Calculated properties

Crystal	Symmetry	Functional	Result
Heusler MnNi2Sn	Fm-3m	PBEsol	bulk modulus 163 GPa
Rb4Si2GeCS2	Cm	PBEsol+D3(BJ)	volume 26 Å³/atom